When rhombohedral aluminum trifluoride (temperature: 300) is calculated with Boltzmann equation in PET-MAD, on a structure that the potential relaxed and DFT didn't, the proportion of lattice thermal conductivity due to interband phonon tunnelling at 300 K (Boltzmann transport, machine-learned interatomic potential) is 2.94 %, the 4ph share of the total scattering rate of heat-carrying phonons at 300 K (phonon BTE with an ML potential) is 8.2 %, the thermal-conductivity-weighted median phonon mean free path at 300 K from the BTE with a machine-learning interatomic potential is 11.9 nm, the MLIP lattice thermal conductivity in the a direction at 300 K from the phonon BTE is 17.13 W/mK, the κph,b (300 K, MLIP + BTE) is 17.13 W/mK and the c-axis phonon thermal conductivity κph at T = 300 K (Boltzmann transport equation, MLFF) is 23.76 W/mK. As measured, AlF3 (phase not stated) has a thermal conductivity of 0.31 W/(m K) (cross-plane, 0.194-0.544 um film on sapphire).
We ran Boltzmann equation in PET-MAD, on a structure that the potential relaxed and DFT didn't on CuCoO2 (P63/mmc) (temperature: 300) and found that its proportion of lattice thermal conductivity due to interband phonon tunnelling at 300 K (Boltzmann transport, machine-learned interatomic potential) is 0.00 %, its 4ph share of the total scattering rate of heat-carrying phonons at 300 K (phonon BTE with an ML potential) is 7.0 %, its thermal-conductivity-weighted median phonon mean free path at 300 K from the BTE with a machine-learning interatomic potential is 138.5 nm, its MLIP lattice thermal conductivity in the a direction at 300 K from the phonon BTE is 102.72 W/mK, its κph,b (300 K, MLIP + BTE) is 102.72 W/mK and its c-axis phonon thermal conductivity κph at T = 300 K (Boltzmann transport equation, MLFF) is 89.99 W/mK.
We ran Boltzmann equation in PET-MAD, on a structure that the potential relaxed and DFT didn't on RhAuPtCaO6 (P2/m) (temperature: 300) and found that its proportion of lattice thermal conductivity due to interband phonon tunnelling at 300 K (Boltzmann transport, machine-learned interatomic potential) is 0.42 %, its 4ph share of the total scattering rate of heat-carrying phonons at 300 K (phonon BTE with an ML potential) is 3.6 %, its thermal-conductivity-weighted median phonon mean free path at 300 K from the BTE with a machine-learning interatomic potential is 135.6 nm, its MLIP lattice thermal conductivity in the a direction at 300 K from the phonon BTE is 31.65 W/mK, its κph,b (300 K, MLIP + BTE) is 41.18 W/mK and its c-axis phonon thermal conductivity κph at T = 300 K (Boltzmann transport equation, MLFF) is 31.67 W/mK.
We ran Boltzmann equation in PET-MAD, on a structure that the potential relaxed and DFT didn't on MgCd2Sb2 (P42/nmc) (temperature: 300) and found that its proportion of lattice thermal conductivity due to interband phonon tunnelling at 300 K (Boltzmann transport, machine-learned interatomic potential) is 31.85 %, its 4ph share of the total scattering rate of heat-carrying phonons at 300 K (phonon BTE with an ML potential) is 18.5 %, its thermal-conductivity-weighted median phonon mean free path at 300 K from the BTE with a machine-learning interatomic potential is 17.3 nm, its MLIP lattice thermal conductivity in the a direction at 300 K from the phonon BTE is 0.67 W/mK, its κph,b (300 K, MLIP + BTE) is 0.67 W/mK and its c-axis phonon thermal conductivity κph at T = 300 K (Boltzmann transport equation, MLFF) is 0.53 W/mK.
When CaCo2O4 (Pnma) (temperature: 300) is calculated with Boltzmann equation in PET-MAD, on a structure that the potential relaxed and DFT didn't, the proportion of lattice thermal conductivity due to interband phonon tunnelling at 300 K (Boltzmann transport, machine-learned interatomic potential) is 1.90 %, the 4ph share of the total scattering rate of heat-carrying phonons at 300 K (phonon BTE with an ML potential) is 3.0 %, the thermal-conductivity-weighted median phonon mean free path at 300 K from the BTE with a machine-learning interatomic potential is 66.5 nm, the MLIP lattice thermal conductivity in the a direction at 300 K from the phonon BTE is 17.03 W/mK, the κph,b (300 K, MLIP + BTE) is 47.51 W/mK and the c-axis phonon thermal conductivity κph at T = 300 K (Boltzmann transport equation, MLFF) is 19.83 W/mK.
We ran Boltzmann equation in PET-MAD, on a structure that the potential relaxed and DFT didn't on Bi6PbO12 (P-1) (temperature: 300) and found that its proportion of lattice thermal conductivity due to interband phonon tunnelling at 300 K (Boltzmann transport, machine-learned interatomic potential) is 55.79 %, its 4ph share of the total scattering rate of heat-carrying phonons at 300 K (phonon BTE with an ML potential) is 13.1 %, its thermal-conductivity-weighted median phonon mean free path at 300 K from the BTE with a machine-learning interatomic potential is 9.9 nm, its MLIP lattice thermal conductivity in the a direction at 300 K from the phonon BTE is 0.99 W/mK, its κph,b (300 K, MLIP + BTE) is 1.15 W/mK and its c-axis phonon thermal conductivity κph at T = 300 K (Boltzmann transport equation, MLFF) is 0.88 W/mK.
When YCu3O3 (Im-3) (temperature: 300) is calculated with Boltzmann equation in PET-MAD, on a structure that the potential relaxed and DFT didn't, the proportion of lattice thermal conductivity due to interband phonon tunnelling at 300 K (Boltzmann transport, machine-learned interatomic potential) is 15.11 %, the 4ph share of the total scattering rate of heat-carrying phonons at 300 K (phonon BTE with an ML potential) is 8.7 %, the thermal-conductivity-weighted median phonon mean free path at 300 K from the BTE with a machine-learning interatomic potential is 19.8 nm, the MLIP lattice thermal conductivity in the a direction at 300 K from the phonon BTE is 2.34 W/mK, the κph,b (300 K, MLIP + BTE) is 2.34 W/mK and the c-axis phonon thermal conductivity κph at T = 300 K (Boltzmann transport equation, MLFF) is 2.34 W/mK.
We ran Boltzmann equation in PET-MAD, on a structure that the potential relaxed and DFT didn't on Ga5InN6 (Cm) (temperature: 300) and found that its proportion of lattice thermal conductivity due to interband phonon tunnelling at 300 K (Boltzmann transport, machine-learned interatomic potential) is 0.14 %, its 4ph share of the total scattering rate of heat-carrying phonons at 300 K (phonon BTE with an ML potential) is 5.3 %, its thermal-conductivity-weighted median phonon mean free path at 300 K from the BTE with a machine-learning interatomic potential is 247.2 nm, its MLIP lattice thermal conductivity in the a direction at 300 K from the phonon BTE is 63.95 W/mK, its κph,b (300 K, MLIP + BTE) is 102.12 W/mK and its c-axis phonon thermal conductivity κph at T = 300 K (Boltzmann transport equation, MLFF) is 93.06 W/mK.
When VCu3S4 (P-43m) (temperature: 300, grain: 50) is calculated with Boltzmann equation in PET-MAD, on a structure that the potential relaxed and DFT didn't, the proportion of lattice thermal conductivity due to interband phonon tunnelling at 300 K (Boltzmann transport, machine-learned interatomic potential) is 1.32 %, the 4ph share of the total scattering rate of heat-carrying phonons at 300 K (phonon BTE with an ML potential) is 15.5 %, the thermal-conductivity-weighted median phonon mean free path at 300 K from the BTE with a machine-learning interatomic potential is 123.3 nm, the MLIP lattice thermal conductivity in the a direction at 300 K from the phonon BTE is 8.15 W/mK, the κph,b (300 K, MLIP + BTE) is 8.15 W/mK and the c-axis phonon thermal conductivity κph at T = 300 K (Boltzmann transport equation, MLFF) is 8.15 W/mK.
When Be2Ge3O8 (P2/m) (temperature: 300) is calculated with Boltzmann equation in PET-MAD, on a structure that the potential relaxed and DFT didn't, the proportion of lattice thermal conductivity due to interband phonon tunnelling at 300 K (Boltzmann transport, machine-learned interatomic potential) is 2.00 %, the 4ph share of the total scattering rate of heat-carrying phonons at 300 K (phonon BTE with an ML potential) is 3.0 %, the thermal-conductivity-weighted median phonon mean free path at 300 K from the BTE with a machine-learning interatomic potential is 85.4 nm, the MLIP lattice thermal conductivity in the a direction at 300 K from the phonon BTE is 21.82 W/mK, the κph,b (300 K, MLIP + BTE) is 42.08 W/mK and the c-axis phonon thermal conductivity κph at T = 300 K (Boltzmann transport equation, MLFF) is 17.18 W/mK.
We ran Boltzmann equation in PET-MAD, on a structure that the potential relaxed and DFT didn't on Al2AgKO4 (P-3m1) (temperature: 300) and found that its proportion of lattice thermal conductivity due to interband phonon tunnelling at 300 K (Boltzmann transport, machine-learned interatomic potential) is 1.34 %, its 4ph share of the total scattering rate of heat-carrying phonons at 300 K (phonon BTE with an ML potential) is 5.9 %, its thermal-conductivity-weighted median phonon mean free path at 300 K from the BTE with a machine-learning interatomic potential is 26.0 nm, its MLIP lattice thermal conductivity in the a direction at 300 K from the phonon BTE is 26.47 W/mK, its κph,b (300 K, MLIP + BTE) is 26.47 W/mK and its c-axis phonon thermal conductivity κph at T = 300 K (Boltzmann transport equation, MLFF) is 10.61 W/mK.
When AuGaO2 (R-3m) (temperature: 300, grain: 50) is calculated with Boltzmann equation in PET-MAD, on a structure that the potential relaxed and DFT didn't, the proportion of lattice thermal conductivity due to interband phonon tunnelling at 300 K (Boltzmann transport, machine-learned interatomic potential) is 0.89 %, the 4ph share of the total scattering rate of heat-carrying phonons at 300 K (phonon BTE with an ML potential) is 11.1 %, the thermal-conductivity-weighted median phonon mean free path at 300 K from the BTE with a machine-learning interatomic potential is 64.0 nm, the MLIP lattice thermal conductivity in the a direction at 300 K from the phonon BTE is 19.16 W/mK, the κph,b (300 K, MLIP + BTE) is 19.16 W/mK and the c-axis phonon thermal conductivity κph at T = 300 K (Boltzmann transport equation, MLFF) is 30.65 W/mK.
We ran Boltzmann equation in PET-OMat, on a structure that the potential relaxed and DFT didn't on NiSO4 (Cmcm) (temperature: 300) and found that its proportion of lattice thermal conductivity due to interband phonon tunnelling at 300 K (Boltzmann transport, machine-learned interatomic potential) is 3.11 %, its 4ph share of the total scattering rate of heat-carrying phonons at 300 K (phonon BTE with an ML potential) is 8.4 %, its thermal-conductivity-weighted median phonon mean free path at 300 K from the BTE with a machine-learning interatomic potential is 20.8 nm, its MLIP lattice thermal conductivity in the a direction at 300 K from the phonon BTE is 9.12 W/mK, its κph,b (300 K, MLIP + BTE) is 7.30 W/mK and its c-axis phonon thermal conductivity κph at T = 300 K (Boltzmann transport equation, MLFF) is 6.04 W/mK.
When GaCdCsTe3 (C2/c) (temperature: 300) is calculated with Boltzmann equation in PET-MAD, on a structure that the potential relaxed and DFT didn't, the proportion of lattice thermal conductivity due to interband phonon tunnelling at 300 K (Boltzmann transport, machine-learned interatomic potential) is 27.86 %, the 4ph share of the total scattering rate of heat-carrying phonons at 300 K (phonon BTE with an ML potential) is 11.0 %, the thermal-conductivity-weighted median phonon mean free path at 300 K from the BTE with a machine-learning interatomic potential is 16.2 nm, the MLIP lattice thermal conductivity in the a direction at 300 K from the phonon BTE is 0.58 W/mK, the κph,b (300 K, MLIP + BTE) is 0.58 W/mK and the c-axis phonon thermal conductivity κph at T = 300 K (Boltzmann transport equation, MLFF) is 0.29 W/mK.
When Rb3AsTe3 (P213) (temperature: 300) is calculated with Boltzmann equation in PET-MAD, on a structure that the potential relaxed and DFT didn't, the proportion of lattice thermal conductivity due to interband phonon tunnelling at 300 K (Boltzmann transport, machine-learned interatomic potential) is 53.98 %, the 4ph share of the total scattering rate of heat-carrying phonons at 300 K (phonon BTE with an ML potential) is 12.6 %, the thermal-conductivity-weighted median phonon mean free path at 300 K from the BTE with a machine-learning interatomic potential is 7.2 nm, the MLIP lattice thermal conductivity in the a direction at 300 K from the phonon BTE is 0.19 W/mK, the κph,b (300 K, MLIP + BTE) is 0.19 W/mK and the c-axis phonon thermal conductivity κph at T = 300 K (Boltzmann transport equation, MLFF) is 0.19 W/mK.
When W2HfBaN6 (C2/c) (temperature: 300) is calculated with Boltzmann equation in PET-MAD, on a structure that the potential relaxed and DFT didn't, the proportion of lattice thermal conductivity due to interband phonon tunnelling at 300 K (Boltzmann transport, machine-learned interatomic potential) is 4.54 %, the 4ph share of the total scattering rate of heat-carrying phonons at 300 K (phonon BTE with an ML potential) is 4.4 %, the thermal-conductivity-weighted median phonon mean free path at 300 K from the BTE with a machine-learning interatomic potential is 56.2 nm, the MLIP lattice thermal conductivity in the a direction at 300 K from the phonon BTE is 5.69 W/mK, the κph,b (300 K, MLIP + BTE) is 4.75 W/mK and the c-axis phonon thermal conductivity κph at T = 300 K (Boltzmann transport equation, MLFF) is 6.22 W/mK.
We ran Boltzmann equation in PET-OMat, on a structure that the potential relaxed and DFT didn't on Ni4AsPO8F2 (P21/c) (temperature: 300) and found that its proportion of lattice thermal conductivity due to interband phonon tunnelling at 300 K (Boltzmann transport, machine-learned interatomic potential) is 20.71 %, its 4ph share of the total scattering rate of heat-carrying phonons at 300 K (phonon BTE with an ML potential) is 5.4 %, its thermal-conductivity-weighted median phonon mean free path at 300 K from the BTE with a machine-learning interatomic potential is 28.0 nm, its MLIP lattice thermal conductivity in the a direction at 300 K from the phonon BTE is 2.68 W/mK, its κph,b (300 K, MLIP + BTE) is 3.28 W/mK and its c-axis phonon thermal conductivity κph at T = 300 K (Boltzmann transport equation, MLFF) is 2.82 W/mK.
When Li2CuAlP2 (P-4m2) (temperature: 300) is calculated with Boltzmann equation in PET-MAD, on a structure that the potential relaxed and DFT didn't, the proportion of lattice thermal conductivity due to interband phonon tunnelling at 300 K (Boltzmann transport, machine-learned interatomic potential) is 5.63 %, the 4ph share of the total scattering rate of heat-carrying phonons at 300 K (phonon BTE with an ML potential) is 9.0 %, the thermal-conductivity-weighted median phonon mean free path at 300 K from the BTE with a machine-learning interatomic potential is 41.1 nm, the MLIP lattice thermal conductivity in the a direction at 300 K from the phonon BTE is 3.98 W/mK, the κph,b (300 K, MLIP + BTE) is 3.98 W/mK and the c-axis phonon thermal conductivity κph at T = 300 K (Boltzmann transport equation, MLFF) is 2.86 W/mK.
We ran Boltzmann equation in PET-MAD, on a structure that the potential relaxed and DFT didn't on Ba2GaPaO6 (Fm-3m) (temperature: 300) and found that its proportion of lattice thermal conductivity due to interband phonon tunnelling at 300 K (Boltzmann transport, machine-learned interatomic potential) is 7.89 %, its 4ph share of the total scattering rate of heat-carrying phonons at 300 K (phonon BTE with an ML potential) is 12.4 %, its thermal-conductivity-weighted median phonon mean free path at 300 K from the BTE with a machine-learning interatomic potential is 6.6 nm, its MLIP lattice thermal conductivity in the a direction at 300 K from the phonon BTE is 5.36 W/mK, its κph,b (300 K, MLIP + BTE) is 5.36 W/mK and its c-axis phonon thermal conductivity κph at T = 300 K (Boltzmann transport equation, MLFF) is 5.36 W/mK.
When Ca2BeSb2 (Ibam) (temperature: 300, grain: 50) is calculated with Boltzmann equation in PET-MAD, on a structure that the potential relaxed and DFT didn't, the proportion of lattice thermal conductivity due to interband phonon tunnelling at 300 K (Boltzmann transport, machine-learned interatomic potential) is 2.38 %, the 4ph share of the total scattering rate of heat-carrying phonons at 300 K (phonon BTE with an ML potential) is 6.0 %, the thermal-conductivity-weighted median phonon mean free path at 300 K from the BTE with a machine-learning interatomic potential is 42.3 nm, the MLIP lattice thermal conductivity in the a direction at 300 K from the phonon BTE is 3.79 W/mK, the κph,b (300 K, MLIP + BTE) is 3.26 W/mK and the c-axis phonon thermal conductivity κph at T = 300 K (Boltzmann transport equation, MLFF) is 4.13 W/mK.
When Cs2InAlTe4 (C2/c) (temperature: 300) is calculated with Boltzmann equation in PET-MAD, on a structure that the potential relaxed and DFT didn't, the proportion of lattice thermal conductivity due to interband phonon tunnelling at 300 K (Boltzmann transport, machine-learned interatomic potential) is 34.31 %, the 4ph share of the total scattering rate of heat-carrying phonons at 300 K (phonon BTE with an ML potential) is 12.5 %, the thermal-conductivity-weighted median phonon mean free path at 300 K from the BTE with a machine-learning interatomic potential is 22.6 nm, the MLIP lattice thermal conductivity in the a direction at 300 K from the phonon BTE is 0.33 W/mK, the κph,b (300 K, MLIP + BTE) is 0.31 W/mK and the c-axis phonon thermal conductivity κph at T = 300 K (Boltzmann transport equation, MLFF) is 0.21 W/mK.
We ran Boltzmann equation in PET-MAD, on a structure that the potential relaxed and DFT didn't on YBiSb2O8 (P2/c) (temperature: 300) and found that its proportion of lattice thermal conductivity due to interband phonon tunnelling at 300 K (Boltzmann transport, machine-learned interatomic potential) is 8.32 %, its 4ph share of the total scattering rate of heat-carrying phonons at 300 K (phonon BTE with an ML potential) is 6.0 %, its thermal-conductivity-weighted median phonon mean free path at 300 K from the BTE with a machine-learning interatomic potential is 19.2 nm, its MLIP lattice thermal conductivity in the a direction at 300 K from the phonon BTE is 4.34 W/mK, its κph,b (300 K, MLIP + BTE) is 4.40 W/mK and its c-axis phonon thermal conductivity κph at T = 300 K (Boltzmann transport equation, MLFF) is 6.18 W/mK.
We ran Boltzmann equation in PET-OMat, on a structure that the potential relaxed and DFT didn't on NiAu2O4 (R-3m) (temperature: 300, grain: 50) and found that its proportion of lattice thermal conductivity due to interband phonon tunnelling at 300 K (Boltzmann transport, machine-learned interatomic potential) is 7.20 %, its 4ph share of the total scattering rate of heat-carrying phonons at 300 K (phonon BTE with an ML potential) is 20.2 %, its thermal-conductivity-weighted median phonon mean free path at 300 K from the BTE with a machine-learning interatomic potential is 18.7 nm, its MLIP lattice thermal conductivity in the a direction at 300 K from the phonon BTE is 4.36 W/mK, its κph,b (300 K, MLIP + BTE) is 4.36 W/mK and its c-axis phonon thermal conductivity κph at T = 300 K (Boltzmann transport equation, MLFF) is 1.89 W/mK.
When MnSiTeO6 (P312) (temperature: 300) is calculated with Boltzmann equation in PET-OMat, on a structure that the potential relaxed and DFT didn't, the proportion of lattice thermal conductivity due to interband phonon tunnelling at 300 K (Boltzmann transport, machine-learned interatomic potential) is 2.04 %, the 4ph share of the total scattering rate of heat-carrying phonons at 300 K (phonon BTE with an ML potential) is 5.3 %, the thermal-conductivity-weighted median phonon mean free path at 300 K from the BTE with a machine-learning interatomic potential is 37.1 nm, the MLIP lattice thermal conductivity in the a direction at 300 K from the phonon BTE is 10.66 W/mK, the κph,b (300 K, MLIP + BTE) is 10.66 W/mK and the c-axis phonon thermal conductivity κph at T = 300 K (Boltzmann transport equation, MLFF) is 5.23 W/mK.
When magnesium fluoride (P42/mnm) (temperature: 300, grain: 20) is calculated with Boltzmann equation in PET-MAD, on a structure that the potential relaxed and DFT didn't, the proportion of lattice thermal conductivity due to interband phonon tunnelling at 300 K (Boltzmann transport, machine-learned interatomic potential) is 1.72 %, the 4ph share of the total scattering rate of heat-carrying phonons at 300 K (phonon BTE with an ML potential) is 8.1 %, the thermal-conductivity-weighted median phonon mean free path at 300 K from the BTE with a machine-learning interatomic potential is 15.2 nm, the MLIP lattice thermal conductivity in the a direction at 300 K from the phonon BTE is 19.15 W/mK, the κph,b (300 K, MLIP + BTE) is 19.15 W/mK and the c-axis phonon thermal conductivity κph at T = 300 K (Boltzmann transport equation, MLFF) is 29.85 W/mK. In the lab, it shows a thermal conductivity of 21 W/(m K) (single crystal, in the basal plane) and a thermal conductivity of 0.21 W/(cm K) (single crystal, along c, at 273 or 293 K).
When PtCuO2 (Pmmm) (temperature: 300, grain: 50) is calculated with Boltzmann equation in PET-MAD, on a structure that the potential relaxed and DFT didn't, the proportion of lattice thermal conductivity due to interband phonon tunnelling at 300 K (Boltzmann transport, machine-learned interatomic potential) is 0.24 %, the 4ph share of the total scattering rate of heat-carrying phonons at 300 K (phonon BTE with an ML potential) is 8.5 %, the thermal-conductivity-weighted median phonon mean free path at 300 K from the BTE with a machine-learning interatomic potential is 82.5 nm, the MLIP lattice thermal conductivity in the a direction at 300 K from the phonon BTE is 67.85 W/mK, the κph,b (300 K, MLIP + BTE) is 30.48 W/mK and the c-axis phonon thermal conductivity κph at T = 300 K (Boltzmann transport equation, MLFF) is 23.31 W/mK.
We ran Boltzmann equation in PET-MAD, on a structure that the potential relaxed and DFT didn't on zinc cyanamide (I-4m2) (temperature: 300) and found that its proportion of lattice thermal conductivity due to interband phonon tunnelling at 300 K (Boltzmann transport, machine-learned interatomic potential) is 5.83 %, its 4ph share of the total scattering rate of heat-carrying phonons at 300 K (phonon BTE with an ML potential) is 36.0 %, its thermal-conductivity-weighted median phonon mean free path at 300 K from the BTE with a machine-learning interatomic potential is 14.9 nm, its MLIP lattice thermal conductivity in the a direction at 300 K from the phonon BTE is 9.29 W/mK, its κph,b (300 K, MLIP + BTE) is 9.29 W/mK and its c-axis phonon thermal conductivity κph at T = 300 K (Boltzmann transport equation, MLFF) is 5.35 W/mK.
We ran Boltzmann equation in PET-MAD, on a structure that the potential relaxed and DFT didn't on Be4PoTe3 (P-43m) (temperature: 300) and found that its proportion of lattice thermal conductivity due to interband phonon tunnelling at 300 K (Boltzmann transport, machine-learned interatomic potential) is 0.68 %, its 4ph share of the total scattering rate of heat-carrying phonons at 300 K (phonon BTE with an ML potential) is 12.6 %, its thermal-conductivity-weighted median phonon mean free path at 300 K from the BTE with a machine-learning interatomic potential is 175.6 nm, its MLIP lattice thermal conductivity in the a direction at 300 K from the phonon BTE is 39.90 W/mK, its κph,b (300 K, MLIP + BTE) is 39.90 W/mK and its c-axis phonon thermal conductivity κph at T = 300 K (Boltzmann transport equation, MLFF) is 39.90 W/mK.
We ran Boltzmann equation in PET-MAD, on a structure that the potential relaxed and DFT didn't on zinc rhodium oxide (Fd-3m) (temperature: 300) and found that its proportion of lattice thermal conductivity due to interband phonon tunnelling at 300 K (Boltzmann transport, machine-learned interatomic potential) is 1.06 %, its 4ph share of the total scattering rate of heat-carrying phonons at 300 K (phonon BTE with an ML potential) is 7.6 %, its thermal-conductivity-weighted median phonon mean free path at 300 K from the BTE with a machine-learning interatomic potential is 144.5 nm, its MLIP lattice thermal conductivity in the a direction at 300 K from the phonon BTE is 45.32 W/mK, its κph,b (300 K, MLIP + BTE) is 45.32 W/mK and its c-axis phonon thermal conductivity κph at T = 300 K (Boltzmann transport equation, MLFF) is 45.32 W/mK.
We ran Boltzmann equation in PET-OMat, on a structure that the potential relaxed and DFT didn't on PtNiCdO4 (Imma) (temperature: 300, grain: 50) and found that its proportion of lattice thermal conductivity due to interband phonon tunnelling at 300 K (Boltzmann transport, machine-learned interatomic potential) is 0.99 %, its 4ph share of the total scattering rate of heat-carrying phonons at 300 K (phonon BTE with an ML potential) is 6.3 %, its thermal-conductivity-weighted median phonon mean free path at 300 K from the BTE with a machine-learning interatomic potential is 126.3 nm, its MLIP lattice thermal conductivity in the a direction at 300 K from the phonon BTE is 19.92 W/mK, its κph,b (300 K, MLIP + BTE) is 12.88 W/mK and its c-axis phonon thermal conductivity κph at T = 300 K (Boltzmann transport equation, MLFF) is 13.84 W/mK.
We ran Boltzmann equation in PET-MAD, on a structure that the potential relaxed and DFT didn't on BeLi6Cl8 (F-43m) (temperature: 300) and found that its proportion of lattice thermal conductivity due to interband phonon tunnelling at 300 K (Boltzmann transport, machine-learned interatomic potential) is 24.00 %, its 4ph share of the total scattering rate of heat-carrying phonons at 300 K (phonon BTE with an ML potential) is 10.0 %, its thermal-conductivity-weighted median phonon mean free path at 300 K from the BTE with a machine-learning interatomic potential is 8.4 nm, its MLIP lattice thermal conductivity in the a direction at 300 K from the phonon BTE is 1.16 W/mK, its κph,b (300 K, MLIP + BTE) is 1.16 W/mK and its c-axis phonon thermal conductivity κph at T = 300 K (Boltzmann transport equation, MLFF) is 1.16 W/mK.
When RbAuSnTe3 (Ibam) (temperature: 300) is calculated with Boltzmann equation in PET-MAD, on a structure that the potential relaxed and DFT didn't, the proportion of lattice thermal conductivity due to interband phonon tunnelling at 300 K (Boltzmann transport, machine-learned interatomic potential) is 41.85 %, the 4ph share of the total scattering rate of heat-carrying phonons at 300 K (phonon BTE with an ML potential) is 19.5 %, the thermal-conductivity-weighted median phonon mean free path at 300 K from the BTE with a machine-learning interatomic potential is 6.6 nm, the MLIP lattice thermal conductivity in the a direction at 300 K from the phonon BTE is 0.22 W/mK, the κph,b (300 K, MLIP + BTE) is 0.21 W/mK and the c-axis phonon thermal conductivity κph at T = 300 K (Boltzmann transport equation, MLFF) is 0.39 W/mK.